## Nb3TiB4 (space group Pmm2), Ga atom occupying a B lattice site (Ga_B) (site 4 of 4), substitution level 1/16
OFR2 results
remark: doubtful: it includes the strain energy of another functional's geometry
substitution energy E_sub: 2.13 eV

## ZrTeS4 (space group P2/m), sheet, 1 layer
r2SCAN+rVV10 results
heat of formation: -0.86 eV/atom

## AgPd3Zn2Si4 (space group C2)
HSE12 results
electronic density of states near the Fermi level (within about 0.4 eV): 0.219 states/eV per atom
ΔH_mix relative to Pd2ZnSi2 (C2/m) and Ag2ZnSi2 (C2/m): -6.605 meV per atom

## TaMg2N3 (space group C2/c)
hybrid DFT (HSE06) results
V/N: 12.2 Å3/atom

## SnNi2Se3 (space group P-3m1), (0001) surface, 5.1 Å film
WC results
remark: doubtful: it includes the strain energy of another functional's geometry
surface energy: 0.43 J/m²

## InRh2Ba (space group P6_3/mmc), (10-10) face, 4.0 Å thick
PBEsol+DMFT results
calculated energy band gap: 0.00 eV

## Au2Nb3, film, in (110) orientation,, roughly 10 Å in thickness, outermost Nb sites occupied by Ti
hybrid DFT (HSE06) results
magnetization M: 0.51 μB/atom

## Ag2BeGeS4 (space group I-4), In atom occupying a Ge lattice site (In_Ge), substitution level 1/4
vdW-DF3-opt2 results
remark: doubtful: it includes the strain energy of another functional's geometry
substitution energy E_sub: 0.28 eV

## AgAuPdY (space group I-4m2), neutral Y-on-Ag antisite (Y_Ag), 32-atom supercell, referenced to the pure elements
DFT (PBEsol) results
defect formation energy: 0.79 eV

## YScInN3 (space group Pmmn)
DFT (PBEsol) results
lowest q = 0 optical phonon frequency ν_opt (minus sign if imaginary): 85.39 cm⁻¹

## MgIr2O6 (space group P42/mnm), (001) surface, 4.6 Å film
MACE-MPA-0 (machine-learned potential) results
surface energy: 1.77 J/m²

## SnRuLa3 (space group P2_1/m), (010) face, 7.2 Å thick
vdW-DF-C09 results
electronic density of states near the Fermi level (within about 0.2 eV): 0.825 states/eV per atom

## NaHF2 (space group Pnnm), (001) face, 5.2 Å thick
DFT (PBEsol) results
ionization energy: 7.77 eV

## ScLa2Ge2 (space group P4/mbm), neutral native Ge interstitial (Ge_i), calculated in a cell of 30 atoms
DFT (r2SCAN) results
maximum host-atom displacement Δr_max: 0.221 angstrom

## LaAcRb2S4 (space group P2/m), Sb atom occupying a S lattice site (Sb_S) (next to 2 Ac, 1 La and 3 Rb), substitution level 1/16
DFT (r2SCAN) results
lattice constant a: 7.669 angstrom
length of lattice vector b: 4.390 angstrom
c: 8.180 angstrom
avg. dopant–NN distance (6 neighbors): 3.369 angstrom
change in cell volume per atom: 2.323 %

## GaRh4Sc3 (space group R-3m), neutral Sc-site vacancy (V_Sc) (8-fold site), calculated in a cell of 32 atoms
r2SCAN+SOC results
electronic density of states near the Fermi level (within about 0.4 eV): 0.314 states/eV per atom